Simulation summary

ωB97M-V/SMD//B3LYP-D4 run on aqueous F⁻/NH4⁺ cleavage of the Ge–Ge bond in GeH2(OH)–GeH3, a cluster model for germanium, 3 more waters included explicitly, 1 mol dm⁻³ etchant with its components already associated, proceeds associatively (remark: this method missed its lab check; no saddle was found, so a constrained structure stands in for it) finished: TS1 electronic energy relative to the free reactants (Ge-F bond forms) = -6.6 kJ/mol
ωB97M-V/SMD//B3LYP-D4 run on aqueous cleavage of the Ge-O bond of GeH2(GeH3)-OH (a cluster model of germanium) by acid hydrolysis with H3O⁺, 3 additional explicit water molecules, 1 M etchant, associative mechanism (remark: this method missed its lab check; no saddle was found, so a constrained structure stands in for it) finished: TS1 electronic energy relative to the free reactants (Ge-O bond forms) = -31.1 kJ/mol, electronic energy of the second saddle point (Ge-O breaking) relative to the separated-reactant asymptote = -30.4 kJ/mol
ωB97M-V/SMD//B3LYP-D4 run on Br2-induced oxidation in water of the In–P linkage in an InCl2(H2O)–PH2 cluster representing InP, 3 more waters included explicitly, 1 mol dm⁻³ etchant, oxidation proceeds stepwise (remark: this method missed its lab check; no saddle was found, so a constrained structure stands in for it; includes the metal's uptake of water; the metal may hold too few waters) finished: electronic energy of the first transition state relative to the separated reactants (P-Br forms and Br-Br breaks) = -49.1 kJ/mol
ωB97M-V/SMD//B3LYP-D4 run on the aqueous cleavage of the Si-N bond of Si(NH2)3-NH2 (a cluster model of silicon nitride) by H3PO4 with H3O⁺, 3 further explicit waters, etchant at 1 mol/L, its parts already together, associative path (remark: this method missed its lab check) finished: TS1 electronic energy relative to the free reactants (Si-O bond forms) = -104.3 kJ/mol, electronic energy ΔE of intermediate 2 (adduct) referenced to the free reactants = -151.8 kJ/mol
ωB97M-V/SMD//B3LYP-D4 run on the aqueous cleavage of the Ge-O bond of GeH2(SiH3)-OH (a cluster model of SiGe) by F⁻, 3 further explicit waters, etchant at 1 mol/L, associative path (remark: this method missed its lab check; no saddle was found, so a constrained structure stands in for it) finished: TS1 electronic energy relative to the free reactants (Ge-F bond forms) = -0.4 kJ/mol, relative electronic energy of transition state 2 (Ge-O scission and H transfer, separated reactants as zero) = 31.1 kJ/mol
ωB97M-V/SMD//B3LYP-D4 run on the aqueous cleavage of the Si-H bond of Si(SiH3)2F-H (a cluster model of silicon) by OH⁻ with N(CH3)4⁺, 3 further explicit waters, etchant at 1 mol/L, its parts already together, associative path (remark: this method missed its lab check; no saddle was found, so a constrained structure stands in for it) finished: ΔE_elec of TS1 (Si–O formation, H transfer) vs. separated reactants = -27.1 kJ/mol
ωB97M-V/SMD//B3LYP-D4 run on the aqueous oxidation of the In-N bond of InCl2(H2O)-NH2 (a cluster model of InN) by Br2, 3 further explicit waters, etchant at 1 mol/L, multistep oxidation (remark: this method missed its lab check; no saddle was found, so a constrained structure stands in for it; includes the metal's uptake of water; the metal may hold too few waters) finished: TS1 electronic energy relative to the free reactants (N-Br bond forms) = 7.0 kJ/mol, electronic energy of transition state 2, where the bromine–bromine bond breaks, relative to infinitely separated reactants = -78.5 kJ/mol
ωB97M-V/SMD//B3LYP-D4 run on the aqueous oxidation of the Ga-As bond of Ga(OH)2(H2O)-AsH2 (a cluster model of GaAs) by H2O2, 1 further explicit water, etchant at 1 mol/L, multistep oxidation (remark: this method missed its lab check; includes the metal's uptake of water; the metal may hold too few waters) finished: electronic energy of the first transition state relative to the separated reactants (Ga-O forms and Ga-O breaks) = -22.4 kJ/mol, electronic energy of the first intermediate (bond intact, new non-water ligand on the metal) relative to the separated reactants = -36.9 kJ/mol, electronic energy of TS2 (3 H transfers) relative to the separated reactants = 43.3 kJ/mol, ΔE_el of INT2 vs. separated reactants (scissile bond intact, new non-aqua ligand on the metal) = -10.3 kJ/mol
ωB97M-V/SMD//B3LYP-D4 run on the aqueous cleavage of the Si-Ge bond of Si(OH)F2-GeH3 (a cluster model of SiGe) by HF2⁻, 3 further explicit waters, etchant at 1 mol/L, associative path (remark: this method missed its lab check) finished: TS1 electronic energy relative to the free reactants (Si-F bond forms) = -47.4 kJ/mol, electronic energy ΔE of the first intermediate (an adduct) with the separated reactants as zero = -73.0 kJ/mol, electronic energy of the second transition state relative to the separated reactants (Si-F forms and 4 H transfers) = -31.2 kJ/mol, electronic energy ΔE of intermediate 2 (adduct) referenced to the free reactants = -89.4 kJ/mol, ΔE(TS3, Si–Ge cleavage) relative to isolated reactants = -44.6 kJ/mol, electronic energy of INT3 with respect to the isolated reactants, scissile bond broken and a new group attached to the central atom = -50.7 kJ/mol
ωB97M-V/SMD//B3LYP-D4 run on cleavage of Ge–O in Ge(GeH3)3–OGeH3 by HF2⁻ (aq.), native Ge oxide cluster model, 3 additional explicit water molecules, 1 M etchant, associative mechanism (remark: this method missed its lab check; no saddle was found, so a constrained structure stands in for it) finished: TS1 electronic energy relative to the free reactants (Ge-F bond forms) = -5.5 kJ/mol
ωB97M-V/SMD//B3LYP-D4 run on Si–Si bond of the Si cluster SiF3–SiH3 oxidized by aqueous H2O2 in the presence of F⁻, multi-step oxidation pathway, 3 extra explicit waters, 1 mol L⁻¹ pre-associated etchant (remark: this method missed its lab check; no saddle was found, so a constrained structure stands in for it) finished: TS1 electronic energy relative to the free reactants (Si-F bond forms) = -19.5 kJ/mol